Calculated properties

We ran GW (G₀W₀@PBE) on ilmenite LiNbO$_{3}$ and found that its calculated bandgap is 5.7 eV. When LiNbO3 (R3c) is measured, the band gap is 4.0 eV (approximate value). We ran LDA on La2Se2HI (space group Pmm2) (+2% biaxial strain in the (100) plane, other dimensions held) and found that its calculated bandgap is 0.2 eV.